First-principles data

Q: What does GGA-PBE give for Al4PSbAs2 [Cm]?
A: The mean As–neighbor distance (4 nearest neighbors) is 2.494 Å and the mean Sb–neighbor distance (4 nearest neighbors) is 2.631 Å.

Q: What does r²SCAN give for In2As3Sc3N8 [Pm]?
A: The mean As–neighbor distance (4 nearest neighbors) is 2.251 Å.